{"compound": "amorphous indium gallium oxide with an atomic In:Ga ratio of 3:1", "system": "O atom (bonded to 4 In; 3.74 Å from the defect) at an O vacancy holding one H (charge +1; as H on metal; the missing O was bonded to 1 In and 2 Ga; nearest metals Ga at 1.7 Å, In at 2.2 Å, Ga at 2.4 Å, Ga at 2.7 Å and Ga at 3.5 Å)", "method": "DFT (r2SCAN)", "remark": "such values missed their lab check; a learned potential made the glass", "quadrupole coupling C_Q of ¹⁷O [MHz]": 3.70, "field-gradient asymmetry η": 0.17}
{"compound": "SnF₄(001)", "system": "ligand transfer F* + BCl3 → Cl* + BFCl2, which hands Cl to a top Sn atom (originally bonded to 6 F), 1.65 nm² cell", "method": "ωB97M-V//r2SCAN+rVV10", "remark": "not checked against measurements", "adsorption energy before reaction (negative if bound) [eV]": -0.30, "reaction energy (from the separated reactants to the separated products) [eV]": -0.98, "reaction energy (from the separated reactants to the adsorbed products, before desorption) [eV]": -1.30, "desorption energy of the gaseous product [eV]": 0.32}
{"compound": "CH₃C(O)CC(CH₃)O* on mixed Ru/Si-terminated RuSi(110) (CsCl structure)", "method": "optB88-vdW//rev-vdW-DF2", "remark": "the same calculation in rev-vdW-DF2 missed its lab check", "formation energy (against CH4(g), H2O(g) and H2(g)) [eV]": 4.35}
{"compound": "monoclinic HfO2", "space_group": "P21/c", "system": "P on Hf's site, net spin 1 μB at charge 0 and 0 μB at charge -1", "method": "r2SCAN + one-dimensional multiphonon theory with HSE06 coupling", "remark": "one charge is never the lowest (negative U); such values missed their lab check badly, and real capture can be far faster", "direct multiphonon capture cross-section at 300 K (electron capture at charge 0) [cm²]": 5.1e-18}
{"compound": "aqueous oxidation of the Si-Si bond of SiH(OH)-SiH2 in the ring SiH(OH)(SiH2)3 (a cluster model of amorphous silicon) by HO2⁻", "system": "3 further explicit waters, etchant at 1 mol/L, multistep oxidation", "method": "ωB97M-V/C-PCM//B3LYP-D4", "remark": "this method missed its lab check", "Gibbs energy barrier at 25 °C (largest rise from the reactants or any minimum reached first) [kJ/mol]": 23.6, "log10 of the Eyring rate per bond in s⁻¹ (25 °C, 1 mol/L of etchant)": 8.7}
{"compound": "bare Mo(110) slab", "system": "Cl atom (in ClMoO2; bonded to Mo) of reacted MoO2Cl2 (split into ClMo (on Mo), 2 × O (on Mo) and Cl (on Mo)), coverage 0.89 per nm²", "method": "r2SCAN ΔSCF on r2SCAN+rVV10 geometries", "remark": "its lab check passed, but had no case like this; other products may be lower; a charge-transfer final state, so the main line may lie higher", "core-level Cl 2p3/2 binding energy (from the Fermi level, calibrated to one measured line) [eV]": 197.76}
{"compound": "orthorhombic Hf0.5Zr0.5O2 between TiN(111) electrodes with 5.6 more O per nm²", "system": "added O atom (bonded to 4 Ti at 1.91 to 2.00 Å; 2.6 Å into the electrode from the electrode's outer plane that the polarization points towards) at interstitial O (2.6 Å into the electrode from the electrode's outer plane that the polarization points towards) in a stack", "method": "r2SCAN ΔSCF", "remark": "atoms' shifts narrowly missed their lab check; one small model of the interface; the oxide has a head-to-head domain wall; the shift's zero is unsure by a few tenths of an eV; includes this model's interface dipole", "core-level O 1s binding-energy shift (relative to the mean line 3 to 5.5 Å from the metal in the orthorhombic Hf0.5Zr0.5O2 without the defect) [eV]": -1.57}
{"compound": "gas-phase dissociative electron attachment e⁻ + GaMe(Me-amd) → GaMe + Me-amd⁻", "system": "Me-amd: N,N'-dimethylacetamidinato", "method": "r2SCAN-D4//ωB97X-D3(BJ)", "remark": "not checked against measurements", "thermochemical threshold energy at 0 K [eV]": 0.78}
{"compound": "bare Si(100), with buckled dimers (p(2×2))", "system": "surface Si atom (bonded to 3 Si, and to O of the adsorbate; 0.7 Å below the adsorbate-free surface's top heavy atom) beside intact adsorbed SOCl2, coverage 0.85 per nm²", "method": "r2SCAN on r2SCAN+rVV10 geometries", "remark": "at best metastable, as a reacted form is lower; a bond of the surface opens", "Bader charge of Si (ground state) [e]": 0.71, "Bader charge of Si (with the core hole, counting its charge) [e]": -0.40}
{"compound": "monoclinic (P21/c) HfO2 with La on 6.25% of the cation sites and Nb on 6.25% of the cation sites", "system": "clamped to the polar phase's (001) plane at 0% biaxial strain, in its own lowest orientation, one quasi-random Hf28La2Nb2O64 cell", "method": "DFT-PBEsol", "remark": "not checked against measurements", "mean static permittivity (at fixed strain)": 20.2, "static permittivity normal to the film (at fixed strain, with its long axis along the film's normal and its twofold axis in the film's plane)": 16.6, "mean optical permittivity": 5.11, "lowest principal static permittivity (at fixed strain)": 16.3, "middle principal static permittivity (at fixed strain)": 21.7, "highest principal static permittivity (at fixed strain)": 22.7}
{"compound": "interstitial Ru in amorphous Al₃O₃N", "system": "charge +2, Fermi level at mid-gap, mean over cells' lowest sites", "method": "DFT (r2SCAN)", "remark": "not checked against measurements; a learned potential made the glass", "solution energy (against bulk Ru) [eV]": 3.95, "solution energy (against a free Ru atom) [eV]": -2.32}
{"compound": "gas-phase dissociation SnMe3(OH) → SnMe2(OH) + CH3", "method": "ωB97M-V//ωB97X-D3(BJ)", "remark": "not checked against measurements", "bond dissociation energy at 0 K [eV]": 2.93}
{"compound": "amorphous InGaZnO4 (cooled at 3 K/ps)", "system": "O atom (bonded to 2 Ga and 1 Zn; to 1 In, 2 Ga and 1 Zn without the defect; 2.46 Å from the defect) at an O vacancy (charge 0; the missing O was bonded to 2 Ga and 2 Zn; nearest metals Ga at 1.5 Å, Zn at 1.8 Å, Zn at 1.9 Å, Ga at 2.4 Å and Zn at 3.5 Å)", "method": "DFT (r2SCAN)", "remark": "such values missed their lab check; a learned potential made the glass", "quadrupole coupling C_Q of ¹⁷O [MHz]": 4.86, "field-gradient asymmetry η": 0.80}
{"compound": "the reaction Al(CH3CH(CH2)CH3)I* → AlI* + CH3CH(CH2)CH3* on Al-terminated γ-TiAl(110)", "method": "optB88-vdW//rev-vdW-DF2", "remark": "the same calculation in rev-vdW-DF2 missed its lab check", "activation barrier from the adsorbed reactant [eV]": 0.45}
{"compound": "RuAl", "space_group": "Pm-3m", "system": "Cl trapped at a vacancy of Ru, Cl next to 8 Al and 3 Ru, including the vacancy's formation, Cl taken from HCl with release of H2, removed Ru referred to the pure element", "method": "RPBE on rescaled r2SCAN geometries", "remark": "not checked against measurements", "solution energy (without zero-point energy) [eV]": 4.02, "solution energy (with zero-point energy from r2SCAN) [eV]": 4.00}
{"compound": "wurtzite GaN", "system": "interstitial Ar diffusion, path: the lowest for long-range travel within one plane, charge 0", "method": "DFT (r2SCAN)", "remark": "not checked against measurements", "migration barrier at a hydrostatic volume change of -1.5% [eV]": 1.287, "migration barrier at a hydrostatic volume change of +1.5% [eV]": 1.236, "migration barrier at -2% biaxial strain in the (001) plane [eV]": 1.764, "migration barrier at +2% biaxial strain in the (001) plane [eV]": 0.824, "migration barrier at -1% strain under uniaxial stress along [100] in the most favourable orientation [eV]": 1.331, "migration barrier at +1% strain under uniaxial stress along [100] in the most favourable orientation [eV]": 1.183}
{"compound": "gaseous SiCpF2", "system": "name: (cyclopentadienyl)difluorosilicon", "method": "ωB97X-D3(BJ)", "shortest Si-C distance (center to ligand) [Å]": 1.895, "longest Si-C distance (center to ligand) [Å]": 3.479, "Si-F distance (center to ligand) [Å]": 1.605, "smallest Cp-Si-F angle [degrees]": 120, "largest Cp-Si-F angle [degrees]": 121, "F-Si-F angle [degrees]": 105}
{"compound": "the gas-phase dissociative ionization e⁻ + AsH2(NEt2) → AsH2⁺ + NEt2 + 2 e⁻", "method": "B2GP-PLYP-D3(BJ)//ωB97X-D3(BJ)", "remark": "not checked against measurements", "thermochemical threshold energy at 0 K [eV]": 11.57}
{"compound": "Al in place of one W atom in the top plane of the W(110) surface", "method": "rev-vdW-DF2", "remark": "this method missed its lab check on pure metals", "substitution energy (Al taken from solid Al, W returned to solid W) [eV]": -1.06, "segregation energy (from the like site 4.4 Å deep, negative if this site is favored) [eV]": -1.14}
{"compound": "free-standing TiO₂(101) thin film (rutile, P42/mnm, 6 cation layers)", "system": "in-plane lattice relaxed, with areas as cut, bare", "method": "HSE06 on r2SCAN+rVV10 geometries", "remark": "not checked against measurements; these methods wrongly put other TiO2 phases below rutile", "energy relative to the bulk rutile (P42/mnm) phase [meV per cation]": 290.0}
{"compound": "Ca-Hf co-doped h-BN-like GaN (16.7% Ca, 16.7% Hf of cation sites), constrained to be planar", "system": "stress-free, one quasi-random Ga32Ca8Hf8N48 cell", "method": "HSE06 on r2SCAN+rVV10 geometries", "remark": "not checked against measurements", "energy relative to the wurtzite phase [meV per formula unit]": 247.4}
{"compound": "pristine NiSi(010) in the Pnma setting with b as the smallest lattice parameter", "system": "O atom (in OS; bonded to S, and to Si of the surface) of reacted SOCl2 (split into OS (on Ni and Si) and 2 × Cl (on Si)), coverage 0.89 per nm²", "method": "r2SCAN ΔSCF on r2SCAN+rVV10 geometries", "remark": "not checked against measurements; the thin slab distorts; the surface is metastable, as it has a lower form; other products may be lower", "core-level O 1s binding-energy shift (relative to O bonded to S in gaseous SOCl2, after adding the adsorbate-free surface's work function) [eV]": -3.48, "initial-state part of the O 1s shift (relative to O bonded to S in gaseous SOCl2, after adding the adsorbate-free surface's work function) [eV]": -0.50, "final-state (screening) part of the O 1s shift (relative to O bonded to S in gaseous SOCl2, after adding the adsorbate-free surface's work function) [eV]": -2.98}
{"compound": "electron-attachment-induced fragmentation of vapor-phase ClF₄ into ClF₃⁻ and neutral F", "method": "r2SCAN-D4//ωB97X-D3(BJ)", "remark": "not checked against measurements", "thermochemical threshold energy at 0 K [eV]": -2.54}
{"compound": "B2 AuCd", "space_group": "Pm-3m", "method": "DFT (r2SCAN)", "remark": "the lattice has imaginary phonons at 295 K in one or more functionals", "lattice constant a [Å]": 3.3522, "measured": "a = 3.323 Å (β1 (B2), stable above 60-80 °C)"}